1. amorphous Ta2O5 with 4.7 OH per nm², surface O atom (bonded to 2 Ta, and to Hf of the adsorbate; 1.9 Å below the adsorbate-free surface's top heavy atom) beside the adsorbed product of the step O-HfCl3* + H2O → O-HfCl2(OH)* + HCl (earlier: HfCl4 binds at O-H and loses Cl as HCl), coverage 0.79 per nm²: r²SCAN+rVV10 (remark: one small patch, and a learned potential made the glass; the surface is metastable, as it has a lower form; the product may have lower forms) smallest bonded O–Ta distance 2.02 Å, maximum O–Ta bond length 2.06 Å, interatomic distance of the O-Hf bond (substrate to adsorbate) 2.10 Å